Computed values

compound, space group, theory, density of states at the Fermi energy [per eV per atom]
Y3Ir2PdAl3, P-62m, r2SCAN, 0.52
HfZr3C2Se2, P3m1, r2SCAN, 0.17